First-principles data

Calculations on the reaction (Cp)* → cyclo[CCHCHCHCH]* + H* on Si-terminated tetragonal MoSi2(112) with harmonic transition-state theory on r2SCAN+rVV10//rev-vdW-DF2 (remark: the same calculation in rev-vdW-DF2 missed its lab check on barriers) yield a common logarithm of the rate constant of the back reaction in s⁻¹ per site, at 300 °C and unit coverages of -1.2.